Calculated properties

amorphous InGaZnO4 (cooled at 3 K/ps), Ga atom (with a share of the trapped electrons; neighbours O at 1.88, 1.90, 1.98 and 2.01 Å; nearest metal In at 2.62 Å; 4.37 Å from the defect) at interstitial H (charge -1; as a hydroxyl; nearest metals Ga at 2.2 Å, In at 2.5 Å, Zn at 2.6 Å, Ga at 2.7 Å and Ga at 2.8 Å); LAK on r2SCAN geometries (remark: such values missed their lab check; a learned potential made the glass; it may ionize in a larger cell; metals trap two of the electrons, and in HSE06 such forms are almost never as stable as charge +1; includes a lasting rearrangement of the glass; the sign means little, as η is near 1); nuclear quadrupole coupling constant C_Q of ⁷¹Ga: 8.0 MHz; electric-field-gradient (EFG) asymmetry η: 0.95